Task: estimate the r2SCAN+rVV10 result for BiRhTe (space group Pbca).
Answer: magnetic moment 0.00 μB per atom